Calculated properties

- Ca2 Ni12 P7 in P-6, hexagonal, S at the P position (S_P) (9-fold site), substituted fraction x = 1/14: HSE12 mean density of states in a window of roughly ±0.4 eV centred on EF 0.322 states/eV per atom
- O1 Ti6 in C2/m, monoclinic: HISS mean density of states in a window of roughly ±0.4 eV centred on EF 0.492 states/eV per atom
- C7 Nb3 Ta2 Ti2 in Cm, monoclinic: r²SCAN+SOC mean density of states in a window of roughly ±0.4 eV centred on EF 0.320 states/eV per atom
- Ni2 Ta1 Te2 in Pnma, orthorhombic: r²SCAN+D3(BJ) mean density of states in a window of roughly ±0.4 eV centred on EF 0.466 states/eV per atom
- Ag3 Hf2 Pd1 in P4mm, tetragonal: HSE06 mean density of states in a window of roughly ±0.4 eV centred on EF 0.308 states/eV per atom
- Au1 Mg4 Sc5 in P4/mmm, tetragonal, neutral vacancy on the Mg sublattice (V_Mg) (8-fold site), 40-atom host supercell: BLYP mean density of states in a window of roughly ±0.4 eV centred on EF 1.157 states/eV per atom
- Al1 Cu3 La2 in P6₃/mmc, hexagonal: HSE06 mean density of states in a window of roughly ±0.4 eV centred on EF 0.388 states/eV per atom
- Ca6 Mg2 N1 in Fm-3m, cubic, neutral vacancy on the N sublattice (V_N), 36-atom host supercell: GGA-PBEsol mean density of states in a window of roughly ±0.4 eV centred on EF 0.884 states/eV per atom
- Pd6 Sb1 Sc1 in P4/mmm, tetragonal, neutral vacancy on the Sc sublattice (V_Sc), 32-atom host supercell: HSE06 mean density of states in a window of roughly ±0.4 eV centred on EF 0.293 states/eV per atom
- infinite-layer CaCuO₂: r²SCAN+D4 mean density of states in a window of roughly ±0.4 eV centred on EF 0.180 states/eV per atom
- Co1 Sc1 Zr2 in Pnma, orthorhombic: r²SCAN mean density of states in a window of roughly ±0.4 eV centred on EF 1.030 states/eV per atom
- Au2Ag3 in C2/m, neutral Ag vacancy (site 2 of 2), 30-atom cell: HSEsol mean density of states in a window of roughly ±0.4 eV centred on EF 0.216 states/eV per atom
- NbSnTeS2Se in Cm: r²SCAN-L mean density of states in a window of roughly ±0.4 eV centred on EF 0.388 states/eV per atom
- ordered WGe₀.₂Si₁.₈ in I4mm, tetragonal, Ti at the W position (Ti_W) (site 3 of 5), 20% Ti-doped: LDA mean density of states in a window of roughly ±0.4 eV centred on EF 0.221 states/eV per atom
- Al1 As2 Ga2 N1 in P3m1, trigonal, C at the N position (C_N) (next to 1 Al), 25% C-doped: HSE06 mean density of states in a window of roughly ±0.4 eV centred on EF 0.123 states/eV per atom
- ScTi3 in P63/mmc, Lu substituting for Sc, 1 in 6: OFR2 mean density of states in a window of roughly ±0.4 eV centred on EF 1.236 states/eV per atom
- Au8 Ca1 Pd4 in C2/m, monoclinic, neutral Au self-interstitial (Auᵢ), 26-atom host supercell: GGA-PBEsol mean density of states in a window of roughly ±0.4 eV centred on EF 0.398 states/eV per atom
- Cd1 Pb3 Sn2 Te6 in Pm, monoclinic, neutral vacancy on the Te sublattice (V_Te) (next to 2 Cd, 2 Pb and 2 Sn), 24-atom host supercell: TM mean density of states in a window of roughly ±0.4 eV centred on EF 0.199 states/eV per atom
- A15 Ta₃Au in Pm-3n, cubic: r²SCAN+rVV10 mean density of states in a window of roughly ±0.4 eV centred on EF 1.070 states/eV per atom
- Au3 Ni2 Ti3 in P-62m, hexagonal, Hg at the Au position (Hg_Au), substituted fraction x = 1/9: r²SCAN+rVV10 mean density of states in a window of roughly ±0.4 eV centred on EF 0.804 states/eV per atom
- Co2PdNiGe8 in C2: r²SCAN mean density of states in a window of roughly ±0.4 eV centred on EF 0.288 states/eV per atom, mixing enthalpy with respect to C2 Co₃NiGe₈ and C2 Pd₃NiGe₈ 8.372 meV/atom
- ordered Ta₂W₂.₅Mo₀.₅ in P4/mmm, tetragonal, Hf at the Ta position (Hf_Ta) (site 1 of 2), substituted fraction x = 1/16: r²SCAN+SOC mean density of states in a window of roughly ±0.4 eV centred on EF 0.629 states/eV per atom
- Ga1 La3 O1 in Pm-3m, cubic, Cl at the O position (Cl_O), substituted fraction x = 1/8: r²SCAN mean density of states in a window of roughly ±0.4 eV centred on EF 0.688 states/eV per atom
- Hf6TiC7 in R-3m, neutral H interstitial, 42-atom cell: r²SCAN mean density of states in a window of roughly ±0.4 eV centred on EF 0.135 states/eV per atom